the gas-phase ion-pair formation e⁻ + GaMe2(acac) → GaMe2⁺ + acac⁻ + e⁻ (acac: acetylacetonato) was studied in r2SCAN-D4//ωB97X-D3(BJ) (remark: not checked against measurements), where its thermodynamic energy threshold E_thr at 0 K equals 7.91 eV.
Within r2SCAN+rVV10, a Pca2_1 HfO2 (111) slab in vacuum (8 cation layers) (polar axis c, with 1 × (OH⁻ added on the positive face and H⁺ added on the negative face) per 45 Å² cell) (remark: not checked against measurements) is found to have a distance between cation planes 7 and 8, counting from the positively polarised side of 2.927 Å.